Calculated properties

crystal, space group, theory, remark, result
CsCl-type lithium bromide, -, WC, doubtful: it includes the strain energy of another functional's geometry, energy relative to wurtzite 236.6 meV atom⁻¹
diantimony tritelluride, P-3m1, TASK, -, calculated smallest direct gap 0.651 eV